First-principles data

| crystal | symmetry | method | result |
|---|---|---|---|
| Ba8Ni3Pt | R-3m | PBEsol | elastic constant C33 15.93 GPa; elastic constant C44 4.79 GPa; highest zone-centre vibration of the computed cell 115.5 cm⁻¹; energy of mixing from Ba2Pt and Ba2Ni in the R-3m structure 2.958 meV/atom; Poisson's ratio (Hill average) 0.287; longitudinal speed of sound in a polycrystal 2.141 km/s |
| hexagonal Zr₃PdAl₃Si₂ | P6̄2m | PBEsol | elastic constant C33 209.6 GPa; elastic constant C44 97.36 GPa; Poisson's ratio (Hill average) 0.310; longitudinal speed of sound in a polycrystal 6.260 km/s; transverse speed of sound in a polycrystal 3.285 km/s; elastic Debye temperature 428.1 K |
| tetragonal SrCuBiF | P4/nmm | PBEsol | elastic constant C33 67.51 GPa; elastic constant C44 31.26 GPa; Poisson's ratio (Hill average) 0.328; longitudinal speed of sound in a polycrystal 3.293 km/s; transverse speed of sound in a polycrystal 1.668 km/s; elastic Debye temperature 201.2 K |
| BaAs | P-6m2 | r2SCAN | elastic constant C33 54.89 GPa; elastic constant C44 16.13 GPa; Poisson's ratio (Hill average) 0.291; longitudinal speed of sound in a polycrystal 3.436 km/s; transverse speed of sound in a polycrystal 1.864 km/s; elastic Debye temperature 186.6 K |
| trigonal YScCu₂Ga₂ | P3̄m1 | PBEsol | elastic constant C33 145.5 GPa; elastic constant C44 52.43 GPa; Poisson's ratio (Hill average) 0.239; longitudinal speed of sound in a polycrystal 5.301 km/s; transverse speed of sound in a polycrystal 3.103 km/s; elastic Debye temperature 395.8 K |
| tetragonal LaPtAs | I4₁md | PBEsol | elastic constant C33 215.9 GPa; elastic constant C44 35.50 GPa; Poisson's ratio (Hill average) 0.344; longitudinal speed of sound in a polycrystal 4.109 km/s; transverse speed of sound in a polycrystal 2.003 km/s; elastic Debye temperature 238.8 K |
| tetragonal AgBiW₂O₈ | I4̄ | PBEsol | elastic constant C33 117.0 GPa; elastic constant C44 16.77 GPa; Poisson's ratio (Hill average) 0.384; longitudinal speed of sound in a polycrystal 3.727 km/s; transverse speed of sound in a polycrystal 1.620 km/s; elastic Debye temperature 230.2 K |
| PtPdNi2Si2 | P4mm | PBEsol | elastic constant C33 385.1 GPa; elastic constant C44 76.11 GPa; Drude plasma energy (mean over directions) 3.584 eV; Drude plasma energy (in the basal plane) 3.748 eV; Drude plasma energy (along c) 3.232 eV; resistivity times mean free path, ρλ (mean over directions) 27.15 10⁻¹⁶ Ω m² |